freestanding Hf0.5Zr0.5O2 membrane with (111) faces and 6 cation layers, derived from the polar oIII polymorph (Pca2_1), polar axis c, Hf and Zr in alternate planes, with 1 × (OH⁻ added on the positive face and H⁺ added on the negative face), doped with 2 La for Hf and 1 O vacancy per 45 Å² cell, dopants in the outermost cation layer at the polarization's positive face
functional: PBEsol on r2SCAN+rVV10 geometries
remark: the same calculation in r2SCAN+rVV10 missed its lab check; the doped film is only metastable with the dopants in the middle
segregation energy from the film's middle (negative if favorable): -1.263 eV per La